Compound, Symmetry, Case, Functional, Peak thermoelectric power factor per relaxation time at 300 K [×10¹⁰ W/(m K² s)], Peak thermoelectric power factor per relaxation time at 600 K [×10¹⁰ W/(m K² s)], Peak thermoelectric power factor per relaxation time at 900 K [×10¹⁰ W/(m K² s)]
ZnAs2O4, P21/c, holes, HSE06 with spin–orbit coupling, 13, 24, 33